Q: What does rev-vdW-DF2 give for the reaction Cu(hfac)(cod)(g) + 3 Al(CH3)3(g) → CuAl2(s) + Al(hfac)(CH3)2(g) + cod(g) + 7/8 CH3CCH(g) + 35/8 CH4(g) (cod: 1,5-cyclooctadiene, hfac: hexafluoroacetylacetonate) (remark: this method missed its lab check, putting depositions too far uphill)?
A: The electronic reaction energy is -2.90 eV, the reaction free energy with each gas at 1 bar (200 °C) is -4.24 eV, the reaction free energy with each gas at 1 bar (300 °C) is -4.52 eV and the reaction free energy with each gas at 1 bar (400 °C) is -4.79 eV.

Task: estimate the optB88-vdW//rev-vdW-DF2 result for the reaction 3 Ni(dmap)2(g) + 1/2 [AlCl3]2(g) + 3/2 H2(g) → Ni3Al(s) + 3 Hdmap(g) + 3 CH3N(CH3)CH2C(CH3)O(g) + 3 HCl(g) (Hdmap: 1-dimethylamino-2-propanol, dmap: 1-dimethylamino-2-propoxide) (remark: this method missed its lab check, putting depositions too far uphill).
Answer: electronic reaction energy 2.98 eV, reaction free energy with each gas at 1 bar (200 °C) -1.52 eV, reaction free energy with each gas at 1 bar (300 °C) -2.40 eV and reaction free energy with each gas at 1 bar (400 °C) -3.27 eV

Q: What does r²SCAN+rVV10//rev-vdW-DF2 give for the reaction of gaseous TiCl4 with 3 SiH3N(CH3)2(g) to give solid TiSi, 3 CH3NCH2(g), 2 SiCl2(g) and 6 H2(g) (remark: this method missed its lab check, putting depositions too far uphill)?
A: The electronic reaction energy is 8.29 eV, the reaction free energy with each gas at 1 bar (200 °C) is 3.21 eV, the reaction free energy with each gas at 1 bar (300 °C) is 2.31 eV and the reaction free energy with each gas at 1 bar (400 °C) is 1.41 eV.

Task: estimate the r²SCAN+rVV10//rev-vdW-DF2 result for the reaction 3 HfCl4(g) + 4 NH3(g) → Hf3N4(s) + 12 HCl(g) (remark: this method missed its lab check, putting depositions too far uphill).
Answer: electronic reaction energy 8.38 eV, reaction free energy with each gas at 1 bar (200 °C) 4.75 eV, reaction free energy with each gas at 1 bar (300 °C) 4.23 eV and reaction free energy with each gas at 1 bar (400 °C) 3.70 eV

Q: What does rev-vdW-DF2 give for the reaction NiCl2(g) + H2O(g) → Ni(s) + 1/2 O2(g) + 2 HCl(g) (remark: this method missed its lab check, putting depositions too far uphill)?
A: The electronic reaction energy is 1.00 eV, the reaction free energy with each gas at 1 bar (200 °C) is 0.70 eV, the reaction free energy with each gas at 1 bar (300 °C) is 0.67 eV and the reaction free energy with each gas at 1 bar (400 °C) is 0.64 eV.

Task: estimate the rev-vdW-DF2 result for the reaction 3 Al(CH3CH(CH2)CH3)3(g) + 2 Ni(PF3)4(g) → Ni2Al3(s) + 9/2 CH3CH(CH3)CH3(g) + 9/2 CH3C(CH2)CH3(g) + 8 PF3(g) (remark: this method missed its lab check, putting depositions too far uphill).
Answer: electronic reaction energy 0.62 eV, reaction free energy with each gas at 1 bar (200 °C) -8.94 eV, reaction free energy with each gas at 1 bar (300 °C) -10.78 eV and reaction free energy with each gas at 1 bar (400 °C) -12.57 eV

Q: What does rev-vdW-DF2 give for the reaction 4 Ni2Al3(s) + [Al(N(CH3)2)3]2(g) → 8 NiAl(s) + 6 AlN(s) + 3 C(s) + 9 CH4(g) (remark: this method missed its lab check, putting depositions too far uphill)?
A: The electronic reaction energy is -16.70 eV, the reaction free energy with each gas at 1 bar (200 °C) is -22.25 eV, the reaction free energy with each gas at 1 bar (300 °C) is -23.23 eV and the reaction free energy with each gas at 1 bar (400 °C) is -24.19 eV.

Task: estimate the RPBE//rev-vdW-DF2 result for the reaction 3 Mo((CH3)3CN)2(N(CH3)2)2(g) + 5 SiCl4(g) → Mo3Si(s) + 6 CH3C(CH2)CH3(g) + 6 CH3NCH2(g) + 4 SiCl2(g) + 3 N2(g) + 12 HCl(g) (remark: this method missed its lab check, putting depositions too far uphill).
Answer: electronic reaction energy 20.01 eV, reaction free energy with each gas at 1 bar (200 °C) 0.44 eV, reaction free energy with each gas at 1 bar (300 °C) -3.13 eV and reaction free energy with each gas at 1 bar (400 °C) -6.70 eV

Q: What does r²SCAN+rVV10//rev-vdW-DF2 give for the reaction HfF4(g) + 3 SiH3CH3(g) → HfSi(s) + 2 SiF2(g) + 3 H2(g) + 3 CH4(g) (remark: this method missed its lab check, putting depositions too far uphill)?
A: The electronic reaction energy is 2.18 eV, the reaction free energy with each gas at 1 bar (200 °C) is 0.00 eV, the reaction free energy with each gas at 1 bar (300 °C) is -0.45 eV and the reaction free energy with each gas at 1 bar (400 °C) is -0.89 eV.

Q: What does r²SCAN+rVV10//rev-vdW-DF2 give for the reaction 2 Mo((CH3)3CN)2(N(CH3)2)2(g) + 29/2 (CH3)2NNH2(g) → Mo2N(s) + 36 CH2NH(g) + 17 CH4(g) (remark: this method missed its lab check, putting depositions too far uphill)?
A: The electronic reaction energy is 18.11 eV, the reaction free energy with each gas at 1 bar (200 °C) is -13.52 eV, the reaction free energy with each gas at 1 bar (300 °C) is -19.31 eV and the reaction free energy with each gas at 1 bar (400 °C) is -25.02 eV.

Q: What does RPBE//rev-vdW-DF2 give for the reaction Rh(hfac)(CO)2(g) + 10 H2O(g) → Rh(s) + 7 CO2(g) + 15/2 H2(g) + 6 HF(g) (hfac: hexafluoroacetylacetonate) (remark: this method missed its lab check, putting depositions too far uphill)?
A: The electronic reaction energy is -1.40 eV, the reaction free energy with each gas at 1 bar (200 °C) is -8.50 eV, the reaction free energy with each gas at 1 bar (300 °C) is -9.65 eV and the reaction free energy with each gas at 1 bar (400 °C) is -10.82 eV.

Q: What does optB88-vdW//rev-vdW-DF2 give for the overall reaction MoF5(g) + (39/4) SiH2Cl2(g) = MoSi2(s) + (5/4) SiF4(g) + (13/2) SiHCl3(g) + (13/2) H2(g) (remark: this method missed its lab check, putting depositions too far uphill)?
A: The electronic reaction energy is -7.22 eV, the reaction free energy with each gas at 1 bar (200 °C) is -8.39 eV, the reaction free energy with each gas at 1 bar (300 °C) is -8.59 eV and the reaction free energy with each gas at 1 bar (400 °C) is -8.80 eV.

Task: estimate the optB88-vdW//rev-vdW-DF2 result for the reaction W((CH3)3CN)2(N(CH3)2)2(g) + 2 AlH3(N(CH3)3)(g) → W(s) + 2 AlH3(g) + 6 CH3NCH2(g) + 3 C2H6(g) (remark: this method missed its lab check, putting depositions too far uphill).
Answer: electronic reaction energy 8.39 eV, reaction free energy with each gas at 1 bar (200 °C) 1.43 eV, reaction free energy with each gas at 1 bar (300 °C) 0.15 eV and reaction free energy with each gas at 1 bar (400 °C) -1.12 eV

Q: What does RPBE//rev-vdW-DF2 give for the reaction 5 ZrSi2(s) + Zr(N(CH3)2)4(g) → 2 ZrSi(s) + 8 SiC(s) + 4 ZrN(s) + 12 H2(g) (remark: this method missed its lab check, putting depositions too far uphill)?
A: The electronic reaction energy is -3.50 eV, the reaction free energy with each gas at 1 bar (200 °C) is -11.25 eV, the reaction free energy with each gas at 1 bar (300 °C) is -12.32 eV and the reaction free energy with each gas at 1 bar (400 °C) is -13.42 eV.

Task: estimate the rev-vdW-DF2 result for the reaction ScCp2Cl(g) + 8/3 SiH3Cl(g) → ScSi(s) + 1/6 SiCl4(g) + 2 CpH(g) + 3/2 SiCl2(g) + 3 H2(g) (remark: this method missed its lab check, putting depositions too far uphill).
Answer: electronic reaction energy 3.60 eV, reaction free energy with each gas at 1 bar (200 °C) 1.67 eV, reaction free energy with each gas at 1 bar (300 °C) 1.29 eV and reaction free energy with each gas at 1 bar (400 °C) 0.91 eV

Task: estimate the RPBE//rev-vdW-DF2 result for the reaction 103/5 CuAl(s) + Cu(hfac)(vtms)(g) → 12/5 Cu9Al4(s) + 2/3 Al2O3(s) + 23/12 Al4C3(s) + 2 AlF3(s) + SiC(s) + 13/4 CH4(g) (hfac: hexafluoroacetylacetonate, vtms: vinyltrimethylsilane, SiC5H12) (remark: this method missed its lab check, putting depositions too far uphill).
Answer: electronic reaction energy -21.01 eV, reaction free energy with each gas at 1 bar (200 °C) -21.59 eV, reaction free energy with each gas at 1 bar (300 °C) -21.64 eV and reaction free energy with each gas at 1 bar (400 °C) -21.70 eV